Computed values

GaSb, Te-on-Ga substitution, 1 in 16 by PBEsol (remark: doubtful: it includes the strain energy of another functional's geometry) -> substitution energy 2.04 eV
Pd, substitutional As, 1 in 27 by r2SCAN -> substitution energy -1.19 eV
La4Pt3Ag in Pmm2, Au substituting for Ag, 1 in 4 by PBEsol -> substitution energy -1.13 eV
tetragonal Sn2Co in I4/mcm, Ga-on-Co substitution, 1 in 8 by PET-OMat-S (machine-learned potential) -> substitution energy 0.68 eV
tetragonal Sn2Ru in I4/mcm, As-on-Sn substitution, 1 in 16 by PET-OMAD-S (machine-learned potential) -> substitution energy 0.14 eV
δ-Al3FeSi2 in Pbcn, As-on-Si substitution, 1 in 8 by r2SCAN+rVV10 -> substitution energy -0.02 eV
hexagonal Pd6BaSb4 in P-6m2, As-on-Sb substitution (9-fold site), 1 in 12 by r2SCAN+SOC -> substitution energy 0.41 eV
trigonal BeSrSbH in P3m1, As-on-Sb substitution, 1 in 9 by SCAN (remark: doubtful: it includes the strain energy of another functional's geometry) -> substitution energy -0.44 eV
wolframite InTaO4 in P2/c, Al substituting for In, 1 in 8 by r2SCAN (remark: doubtful: the cell isn't fully relaxed) -> substitution energy -2.81 eV
tetragonal InNb in I4/mmm, Tl-on-In substitution, 1 in 12 by r2SCAN -> substitution energy 0.52 eV
L12 Cu3Pd, Sn-on-Pd substitution, 1 in 8 by PBEsol -> substitution energy 0.03 eV
Ti3GaO in Cmcm, Mo substituting for Ti (site 2 of 2), 1 in 18 by PET-MAD-S 1.6 (machine-learned potential) -> substitution energy 1.57 eV